Calculations on the H-transfer step from adsorbed CHOH to the Ru(10$\bar{1}$1) surface, CHOH* → COH* + H* with r2SCAN+rVV10//rev-vdW-DF2 (remark: not checked against measurements) yield a reaction energy (each species adsorbed separately) of -1.19 eV.
Calculations on the reaction MoCp2H2 → MoH(C5H5)2* + H* (MoCp2H2 = bis(cyclopentadienyl)dihydridomolybdenum) at a full inhibitor layer of (dimethylamino)trimethylsilane (bound by SiMe3(NMe2) → SiC5H14N* + ½ H2; 2.0 per nm²), less one molecule per cell, on bare Mo(110) (1.54 nm² cell) with r2SCAN+rVV10 (remark: not checked against measurements) yield a reaction energy (from the separated reactants to the adsorbed products) of -3.62 eV.